- Li3Pt3As2 [Cmcm, #63], (110) facet: the study of adsorption in HSE06+D4 (starting from r²SCAN's structures) energy change on hydrogen adsorption using the HSE06 hybrid functional with Grimme's D4 dispersion -0.68 eV, energy change on sulfur adsorption using the HSE06 hybrid functional with Grimme's D4 dispersion -1.55 eV, ΔE_H* − ΔE_S* at the HSE06-D4 level 0.87 eV
- Mg4Zr [C2/m, #12], (40-1) facet: the study of adsorption in HSE06+D4 (starting from r²SCAN's structures) energy change on hydrogen adsorption using the HSE06 hybrid functional with Grimme's D4 dispersion -0.70 eV, energy change on sulfur adsorption using the HSE06 hybrid functional with Grimme's D4 dispersion -2.75 eV, ΔE_H* − ΔE_S* at the HSE06-D4 level 2.05 eV
- Tm3Cu4Ge4 [Immm], (121) surface: the study of adsorption in HSE06+D4 (starting from r²SCAN's structures) energy change on hydrogen adsorption using the HSE06 hybrid functional with Grimme's D4 dispersion -0.52 eV, ΔE_ads(CO) at the HSE06-D4 level -0.85 eV, HSE06-D4 adsorption energy of H relative to that of CO 0.33 eV
- W3NiB3 [Cmcm, #63], (130) facet: the study of adsorption in HSE06+D4 (starting from r²SCAN's structures) energy change on hydrogen adsorption using the HSE06 hybrid functional with Grimme's D4 dispersion -1.09 eV
- Hf3CN2 [Immm, #71], (010) facet: the study of adsorption in HSE06+D4 (starting from r²SCAN's structures) energy change on hydrogen adsorption using the HSE06 hybrid functional with Grimme's D4 dispersion -0.35 eV, energy change on nitrogen adsorption using the HSE06 hybrid functional with Grimme's D4 dispersion -0.10 eV, ΔE_H* − ΔE_N* at the HSE06-D4 level -0.25 eV
- NbS (niobium monosulfide) [P-6m2, #187], (10-10) facet: the study of adsorption in HSE06+D4 (starting from r²SCAN's structures) energy change on hydrogen adsorption using the HSE06 hybrid functional with Grimme's D4 dispersion -0.91 eV
- CaPdCu [Pnma, #62], (101) facet: the study of adsorption in HSE06+D4 (starting from r²SCAN's structures) energy change on hydrogen adsorption using the HSE06 hybrid functional with Grimme's D4 dispersion -0.464 eV, ΔE_ads(CO) at the HSE06-D4 level -1.25 eV, HSE06-D4 adsorption energy of H relative to that of CO 0.79 eV
- Sr12CaAu7 [R-3], (11-20) surface: the study of adsorption in HSE06+D4 (starting from r²SCAN's structures) energy change on hydrogen adsorption using the HSE06 hybrid functional with Grimme's D4 dispersion -0.44 eV
- Zr4C3 [C2/m, #12], (101) facet: the study of adsorption in HSE06+D4 (starting from r²SCAN's structures) energy change on hydrogen adsorption using the HSE06 hybrid functional with Grimme's D4 dispersion -1.01 eV, energy change on nitrogen adsorption using the HSE06 hybrid functional with Grimme's D4 dispersion -3.64 eV, ΔE_H* − ΔE_N* at the HSE06-D4 level 2.626 eV
- C8F8 [I41/a, #88], (100) facet: the study of adsorption in HSE06+D4 (starting from r²SCAN+rVV10's structures) energy change on hydrogen adsorption using the HSE06 hybrid functional with Grimme's D4 dispersion 0.80 eV
- L12 Pd3Sn [Pm-3m, #221], (111) facet: the study of adsorption in HSE06+D4 (starting from r²SCAN's structures) energy change on hydrogen adsorption using the HSE06 hybrid functional with Grimme's D4 dispersion -0.81 eV, ΔE_ads(CO) at the HSE06-D4 level -1.93 eV, HSE06-D4 adsorption energy of H relative to that of CO 1.11 eV
- ZnInAsSe [R3m], (11-20) surface: the study of adsorption in HSE06+D4 (starting from r²SCAN+rVV10's structures) energy change on hydrogen adsorption using the HSE06 hybrid functional with Grimme's D4 dispersion 0.48 eV
- YZr4N4 [C2/m, #12], (31-2) facet: the study of adsorption in HSE06+D4 (starting from r²SCAN's structures) energy change on hydrogen adsorption using the HSE06 hybrid functional with Grimme's D4 dispersion -0.87 eV, energy change on chlorine adsorption using the HSE06 hybrid functional with Grimme's D4 dispersion -2.73 eV, ΔE_H* − ΔE_Cl* at the HSE06-D4 level 1.86 eV
- Pr3P2Se [P-3m1, #164], (10-12) facet: the study of adsorption in HSE06+D4 (starting from r²SCAN's structures) energy change on hydrogen adsorption using the HSE06 hybrid functional with Grimme's D4 dispersion 0.46 eV
- CrB-type molybdenum monoboride, (111) facet: the study of adsorption in HSE06+D4 (starting from r²SCAN's structures) energy change on hydrogen adsorption using the HSE06 hybrid functional with Grimme's D4 dispersion -0.44 eV
- Hf4GaC2 [Cmcm], (130) surface: the study of adsorption in HSE06+D4 (starting from r²SCAN's structures) energy change on hydrogen adsorption using the HSE06 hybrid functional with Grimme's D4 dispersion -1.54 eV, energy change on chlorine adsorption using the HSE06 hybrid functional with Grimme's D4 dispersion -3.01 eV, ΔE_H* − ΔE_Cl* at the HSE06-D4 level 1.47 eV